DFT results

dissociation of adsorbed SiF2CH3 into SiFCH3* and F* on Si-terminated t-MoSi2(112) (tetragonal) by harmonic transition-state theory on rev-vdW-DF2 (remark: this method missed its lab check on barriers; no saddle was found on the path) -> log10(k_1/s⁻¹), forward step, T = 200 °C 9.0, log10(k_1/s⁻¹), forward step, T = 300 °C 9.6, log10(k_1/s⁻¹), forward step, T = 400 °C 10.1, log10 k_b (s⁻¹ per site, unit coverages) at 300 °C 9.0
the reaction PH3* → PH2* + H* on Al/Co-terminated CoAl(110) by harmonic transition-state theory on r2SCAN+rVV10//rev-vdW-DF2 (remark: the same calculation in rev-vdW-DF2 missed its lab check on barriers; the saddle is mainly another motion than the bond's breaking; the slab's lower magnetic state isn't used) -> log10(k_1/s⁻¹), forward step, T = 200 °C 11.5, log10(k_1/s⁻¹), forward step, T = 300 °C 11.5, log10(k_1/s⁻¹), forward step, T = 400 °C 11.6, log10 k_b (s⁻¹ per site, unit coverages) at 300 °C 1.0, log10 of the reactive sticking coefficient at 300 °C 0.0
the reaction CH2CCHCH* → CH2CCHC* + H* on Ir(111) by harmonic transition-state theory on r2SCAN+rVV10//rev-vdW-DF2 (remark: the same calculation in rev-vdW-DF2 missed its lab check on barriers) -> log10(k_1/s⁻¹), forward step, T = 200 °C 9.3, log10(k_1/s⁻¹), forward step, T = 300 °C 10.0, log10(k_1/s⁻¹), forward step, T = 400 °C 10.4, log10 k_b (s⁻¹ per site, unit coverages) at 300 °C 8.7
the reaction Ru(C2H5)Cp(CO)* → Ru(C2H5)(CO)* + (Cp)* on Ru(0001) by harmonic transition-state theory on optB88-vdW//rev-vdW-DF2 (remark: the same calculation in rev-vdW-DF2 missed its lab check on barriers; DFT didn't follow the whole path) -> log10(k_1/s⁻¹), forward step, T = 200 °C 8.5, log10(k_1/s⁻¹), forward step, T = 300 °C 9.4, log10(k_1/s⁻¹), forward step, T = 400 °C 10.1, log10 k_b (s⁻¹ per site, unit coverages) at 300 °C 2.1
reaction MoCp(CO)(NO)* → MoCp(NO)* + CO* on Mo(321) by harmonic transition-state theory on optB88-vdW//rev-vdW-DF2 (remark: the same calculation in rev-vdW-DF2 missed its lab check on barriers; the barrier may be far too high, as the path may not begin at the reactant's lowest pose; only an estimate, as no saddle converged) -> log10(k_1/s⁻¹), forward step, T = 200 °C 7.4, log10(k_1/s⁻¹), forward step, T = 300 °C 8.3, log10(k_1/s⁻¹), forward step, T = 400 °C 8.9, log10 k_b (s⁻¹ per site, unit coverages) at 300 °C 9.1
Al(C2H5)F* → AlF* + C2H5* on Al-terminated Al3Ta(110) by harmonic transition-state theory on RPBE//rev-vdW-DF2 (remark: the saddle has no imaginary mode on a rigid slab; the saddle is mainly another motion than the bond's breaking) -> log10(k_1/s⁻¹), forward step, T = 200 °C 3.1, log10(k_1/s⁻¹), forward step, T = 300 °C 4.9, log10(k_1/s⁻¹), forward step, T = 400 °C 6.1, log10 k_b (s⁻¹ per site, unit coverages) at 300 °C 8.7
surface reaction CH2* → CH* + H* on the Si-terminated MnP-type RhSi(011) surface (axes b < a < c) by harmonic transition-state theory on RPBE//rev-vdW-DF2 -> log10(k_1/s⁻¹), forward step, T = 200 °C -0.9, log10(k_1/s⁻¹), forward step, T = 300 °C 1.6, log10(k_1/s⁻¹), forward step, T = 400 °C 3.3, log10 k_b (s⁻¹ per site, unit coverages) at 300 °C 7.0
elementary step H2O2* + Cl* → OOH* + HCl* on Rh(111) by harmonic transition-state theory on RPBE//rev-vdW-DF2 (remark: only an estimate, as no saddle converged) -> log10 of the forward rate coefficient in s⁻¹ per surface site at 200 °C, for unit coverages of the reactants 2.1, log10 of the forward rate coefficient in s⁻¹ per surface site at 300 °C, for unit coverages of the reactants 4.1, log10 of the forward rate coefficient in s⁻¹ per surface site at 400 °C, for unit coverages of the reactants 5.6
dissociation of adsorbed SiHI3 into SiI3* and H* on Si-terminated TaSi2(10-12) by harmonic transition-state theory on RPBE//rev-vdW-DF2 (remark: the reactant is unbound in this method, so this means little) -> log10(k_1/s⁻¹), forward step, T = 200 °C 9.4, log10(k_1/s⁻¹), forward step, T = 300 °C 10.0, log10(k_1/s⁻¹), forward step, T = 400 °C 10.4